PET-OMAD-S (machine-learned potential) predicts that AgPdY<sub>2</sub> (Fm-3m) has a ΔH<sub>f</sub> of -0.60 eV per atom. SCAN+rVV10 predicts that a sheet of PbAt2 has a ΔH<sub>f</sub> of -0.67 eV per atom. r²SCAN predicts that Co<sub>3</sub>GaSc<sub>2</sub>Zr<sub>2</sub> (P4mm) ((2+2) SL) (remark: doubtful: it includes the strain energy of another functional's geometry) has a ΔH<sub>f</sub> of -0.41 eV per atom. r²SCAN predicts that AsLaPd<sub>2</sub>Sb (P4/nmm) has a ΔH<sub>f</sub> of -1.02 eV per atom. r²SCAN predicts that CaGeNiPdSi (Pma2) ((2+2) SL) has a ΔH<sub>f</sub> of -0.66 eV per atom. MACE-MPA-0 (machine-learned potential) gives MgNbFeCo (P4/nmm) (1 + 1 superlattice) a ΔH<sub>f</sub> of -0.03 eV per atom. PBEsol gives NiSiV (P6<sub>3</sub>/mmc) a ΔH<sub>f</sub> of -0.56 eV per atom. r²SCAN+SOC gives ordered Ta<sub>0.5</sub>Nb<sub>0.5</sub> (R-3m) (remark: doubtful: it includes the strain energy of another functional's geometry) a ΔH<sub>f</sub> of 0.10 eV per atom. PBEsol gives BiGeS<sub>2</sub>ScTe<sub>2</sub> (Imm2) ((1+1) SL) a ΔH<sub>f</sub> of -0.57 eV per atom. PBEsol gives SnTe<sub>2</sub>Zn (R-3m) ((1+1) SL) a ΔH<sub>f</sub> of -0.22 eV per atom. Experimentally, AlTi3 (ε) has a formation enthalpy of -110 kJ/mol. PBEsol gives AlTi<sub>3</sub> (Pmmn) a ΔH<sub>f</sub> of -0.27 eV per atom. TPSS predicts that Ti3Ni (Pm-3n) (remark: doubtful: it includes the strain energy of another functional's geometry) has a ΔH<sub>f</sub> of -0.18 eV per atom. r²SCAN predicts that PSbZn (R3m) has a ΔH<sub>f</sub> of 0.19 eV per atom. HSE06 gives BPd<sub>2</sub> (Pnnm) a ΔH<sub>f</sub> of -0.40 eV per atom. r²SCAN-L gives CoMoRu (P6<sub>3</sub>/mmc) (remark: doubtful: it includes the strain energy of another functional's geometry) a ΔH<sub>f</sub> of 0.03 eV per atom. vdW-DF2 gives LiS<sub>2</sub>Sc (P3m1) a ΔH<sub>f</sub> of -1.98 eV per atom. PBEsol gives HgSeSn (Cmme) a ΔH<sub>f</sub> of -0.28 eV per atom. LDA gives Ge<sub>4</sub>MoV (Cmme) ((2+2) SL) a ΔH<sub>f</sub> of -0.24 eV per atom. MACE-MPA-0 (machine-learned potential) predicts that HoOH (F-43m) has a ΔH<sub>f</sub> of -2.44 eV per atom. r²SCAN predicts that Nb2CrIr (P4/mmm) has a ΔH<sub>f</sub> of -0.21 eV per atom. LDA gives ordered Cs<sub>0.5</sub>Rb<sub>0.5</sub>AgCdSe<sub>2</sub> (P-4m2) ((2+2) SL) (remark: doubtful: it includes the strain energy of another functional's geometry) a ΔH<sub>f</sub> of -0.66 eV per atom. Measurements on BaMoO4 (I41/a) find a formation enthalpy of -368.5 kcal/mol (298 K). MS2 predicts that tetragonal BaMoO<sub>4</sub> (remark: doubtful: it includes the strain energy of another functional's geometry) has a ΔH<sub>f</sub> of -2.56 eV per atom. TM predicts that MoRhRuW (P4/mmm) ((2+2) SL) (remark: doubtful: it includes the strain energy of another functional's geometry) has a ΔH<sub>f</sub> of -0.05 eV per atom. PET-OMat-S (machine-learned potential) predicts that ordered CaZn<sub>0.5</sub>Cd<sub>0.5</sub>P (Cm) ((1+1) SL) has a ΔH<sub>f</sub> of -0.72 eV per atom.